We ran LDA on Zn4Te3S in Cm and found that its theoretical band-gap energy is 0.52 eV.

We ran PBE0@PBE on phenacite-type germanium nitride and found that its theoretical band-gap energy is 4.01 eV.

We ran TASK on trigonal BAl$_3$N$_4$ in P3m1, #156 and found that its theoretical band-gap energy is 5.35 eV.

We ran vdW-DF-cx on monoclinic lanthanum yttrium tantalum oxide LaYTa$_2$O$_8$ in P2, #3 (+1.5% shear, axes [010] and [100]) and found that its theoretical band-gap energy is 3.86 eV.

When monoclinic In$_3$GaTeSe$_3$ in Cm, #8 (+1% [001] uniaxial strain) is calculated with HSE06@PBE, the theoretical band-gap energy is 0.80 eV.

We ran GW (G0W0 from PBE) on Al3PAsSb in P3m1 (+2% uniaxial strain along [11-20], other dimensions held) and found that its theoretical band-gap energy is 0.99 eV.

We ran GGA-PBEsol on Pb2ZnSSe2 in Cm and found that its theoretical band-gap energy is 0.98 eV.

We ran HSE06@PBE on cubic GeCO$_4$ in F$\bar{4}$3m, #216 and found that its theoretical band-gap energy is 5.15 eV.

When cubic cesium gold indium bromide Cs$_2$AuInBr$_6$ in Fm$\bar{3}$m, #225 is calculated with HSEsol (remark: doubtful: the step to a band edge, which was taken from another method's bands, may not hold here), the theoretical band-gap energy is 0.00 eV.

We ran GGA-PBE on cubic cesium scandium iodide Cs$_3$ScI$_6$ in Fm$\bar{3}$m, #225 and found that its theoretical band-gap energy is 2.47 eV.

When trigonal PbZnSSe in P3m1, #156 is calculated with HSE06@PBE, the theoretical band-gap energy is 1.65 eV.

When tetragonal barium copper tin telluride BaCuSnTe$_4$ in I$\bar{4}$, #82 is calculated with GGA-PBE, the theoretical band-gap energy is 0.00 eV.